Simulation summary

* SiH4 on Si-terminated Mo3Si(110): rev-vdW-DF2 shortest Si–Mo bond length between adsorbate and surface 2.65 Å, shortest Si-Si bond length at the adsorbate/surface interface 2.76 Å, shortest H–Mo bond length between adsorbate and surface 1.83 Å, longest intra-adsorbate Si-H bond length 1.70 Å
* Si (silicon), defect pair of a substitutional nitrogen impurity and a substitutional tin impurity, charge -1, atom: Si with 1 N at 1.84 Å and 3 Si at 2.36 to 2.43 Å, 1.8 Å from the defect: PBEsol ΔSCF on r2SCAN geometries (remark: such values missed their lab check; one k-point can split like atoms by about 0.3 eV; the frozen core may make Si's shifts 10 to 20% too large) Si 2p BE shift vs. pristine crystal 0.56 eV
* gas-phase dissociation GeHEt2 → GeHEt + C2H5: CCSD(T)//ωB97X-D3(BJ) (remark: not checked against measurements) BDE at 0 K 1.99 eV
* monoclinic hafnia (space group P2_1/c, #14), nitrogen interstitial: DD-RSH-CAM (remark: a lower state may be missing; a further charge may be stable; this method missed its lab check) most positive thermodynamically stable charge state 3 e